Compound; Case; Method; Remark; Lower bound on the transition state's imaginary frequency [cm-1]
amorphous SiO2 surface with 4.1 fluorine atoms per square nanometer; "etch step (*O)SiF3 + HF(g) + HF(g) → *OH + HF(g) + SiF4(g) (HF breaking the last Si-O back bond, with a second HF as the proton's relay; once the site has reacted with 1 HF), four-coordinate Si site, Si-F = 1.56/1.57/1.57 Å and Si-O = 1.61 Å in the initial state, 1.61 Å bond dissociates, 1.45 nm² periodic cell"; r2SCAN+rVV10; "one patch of a glass that a learned potential made; one site of one small amorphous model; the surface is metastable, as it has a lower form"; 653